Simulation summary

r2SCAN+D4 gives BaSrCa2O2Te2 in P3m1 (+2.4% biaxial strain in the (0001) plane) (remark: without LO-TO splitting) a highest zone-center phonon frequency of 558 cm-1.
HSE gives BaZnAl3 in I4mm (remark: without LO-TO splitting) a highest zone-center phonon frequency of 302 cm-1.
BEEF-vdW predicts that B19 MoRh in No. 51 (+2.4% axial strain in the [010] direction) (remark: without LO-TO splitting) has a highest zone-center phonon frequency of 211 cm-1.
GGA-PBEsol predicts that YHf2Al6 in P6/mmm (remark: without LO-TO splitting) has a highest zone-center phonon frequency of 433 cm-1.
r²SCAN gives HgGa4Bi4Te in No. 160 (constrained to the HgGa4Sb4Te lattice) (remark: without LO-TO splitting) a highest zone-center phonon frequency of 221 cm-1.
r²SCAN predicts that Cd5SSe2Te2 in No. 160 (remark: without LO-TO splitting) has a highest zone-center phonon frequency of 212 cm-1.
HSE gives Co3ZnAl2 in No. 123 (remark: without LO-TO splitting) a highest zone-center phonon frequency of 424 cm-1.
GGA-PBEsol predicts that BaAgF6 in No. 166 (remark: without LO-TO splitting) has a highest zone-center phonon frequency of 506 cm-1.
PET-OMAD-S (machine-learned potential) gives Ta2VC3 in No. 164 (remark: without LO-TO splitting) a highest zone-center phonon frequency of 684 cm-1.
GGA-PBEsol predicts that Cd3ZnO4 in No. 6 (under +3.6% shear between [001] and [010]) (remark: without LO-TO splitting) has a highest zone-center phonon frequency of 496 cm-1.
EAM (force field) predicts that Ta5Pd2 in No. 139 ((001) in-plane biaxial strain of +2.4%) (remark: without LO-TO splitting) has a highest zone-center phonon frequency of 155 cm-1.
WC gives Pb2TeCl2 in No. 164 (remark: without LO-TO splitting) a highest zone-center phonon frequency of 167 cm-1.
HSE predicts that cubic tungstia (remark: without LO-TO splitting) has a highest zone-center phonon frequency of 573 cm-1.
rVV10 predicts that Sn2Bi2STe4 in R3m (on the lattice of Ge2Bi2STe4) (remark: without LO-TO splitting) has a highest zone-center phonon frequency of 202 cm-1.
r²SCAN predicts that lanthanum oxytelluride in No. 139 (+1.5% axial strain in the [110] direction) (remark: without LO-TO splitting) has a highest zone-center phonon frequency of 420 cm-1.
PET-OMat-S (machine-learned potential) gives Pt4AgTiCu4 in Pmmm (at 5 GPa) (remark: without LO-TO splitting) a highest zone-center phonon frequency of 262 cm-1.
SevenNet-l3i5 (machine-learned potential) gives InGaAl4N3P3 in No. 8 (+3% axial strain in the [100] direction) (remark: without LO-TO splitting) a highest zone-center phonon frequency of 624 cm-1.
GGA-PBEsol predicts that EuAg2GaGe in I4mm (remark: without LO-TO splitting) has a highest zone-center phonon frequency of 239 cm-1.
r²SCAN gives InAl2P2As in No. 44 (remark: without LO-TO splitting) a highest zone-center phonon frequency of 435 cm-1.
r2SCAN+rVV10 predicts that MoVTe4 in No. 187 (-4.5% strain along the [1-100] axis, no transverse cell relaxation) (remark: without LO-TO splitting) has a highest zone-center phonon frequency of 316 cm-1.
PET-OMat-S (machine-learned potential) predicts that WMoSi2C4 in No. 156 (+2% axial strain in the [0001] direction) (remark: without LO-TO splitting) has a highest zone-center phonon frequency of 773 cm-1.
GGA-PBEsol predicts that In2B5N4As3 in No. 8 (remark: without LO-TO splitting) has a highest zone-center phonon frequency of 1162 cm-1.
r²SCAN predicts that Li2SnI4 in C2/m (remark: without LO-TO splitting) has a highest zone-center phonon frequency of 305 cm-1.
GGA-PBEsol gives Na4H2O2BrCl in Pm (remark: without LO-TO splitting) a highest zone-center phonon frequency of 3623 cm-1.
HSE gives CoAl7 in Fm-3m (on the lattice of CoPd7) (remark: doubtful; without LO-TO splitting) a highest zone-center phonon frequency of 388 cm-1.
MACE-MPA-0 (machine-learned potential) predicts that NaAg3TiS4 in P-43m (remark: without LO-TO splitting) has a highest zone-center phonon frequency of 332 cm-1.
MACE-MPA-0 (machine-learned potential) predicts that Mn2FeNi in No. 25 (at p = 4 GPa) (remark: without LO-TO splitting) has a highest zone-center phonon frequency of 263 cm-1.
HSE predicts that Cs2SrSnTe4 in No. 121 (constrained to the Rb2SrSnTe4 lattice) (remark: without LO-TO splitting) has a highest zone-center phonon frequency of 186 cm-1.
GFN1-xTB (tight binding) predicts that TiPd7 in No. 225 (+3% biaxial (001) strain at constant perpendicular cell length) (remark: without LO-TO splitting) has a highest zone-center phonon frequency of 186 cm-1.
PET-MAD-S 1.6 (machine-learned potential) gives Ga3B2NP4 in R3m (remark: without LO-TO splitting) a highest zone-center phonon frequency of 723 cm-1.
HSE06+D3(BJ) predicts that Hf2S3Te in No. 156 (remark: without LO-TO splitting) has a highest zone-center phonon frequency of 334 cm-1.
GGA-PBEsol predicts that γ-Sr2GeSe4 ((001) in-plane biaxial strain of -1.5%) (remark: without LO-TO splitting) has a highest zone-center phonon frequency of 279 cm-1.